DFT results

With HSE06, we obtain for Be4GeS6 (I-42d) an average volume per atom of 16.2 Å³/atom.
With RPBE, we obtain for the Sr3Ni4(0001) surface (R-3m) (remark: on (0001), next to Sr) a RPBE energy barrier for dissociative chemisorption of H2(g) of 0.44 eV, a RPBE energy of the H2 dissociation transition state relative to the gas-phase molecule and clean surface of 0.44 eV and a DFT-RPBE energy of side-by-side H2 dissociation products of -0.79 eV.